Q: What does r2SCAN + spin-orbit coupling give for tetragonal RbGa(NH2)4 (space group P4/n, no. 85)?
A: The energy separation of the spin-split valence bands is 0.00 meV, the valence-band linear Rashba/Dresselhaus spin-splitting coefficient is 0.00 eV Å, the magnitude of the conduction-band spin splitting is 0.00 meV and the conduction-band spin-splitting coefficient α is 0.00 eV Å.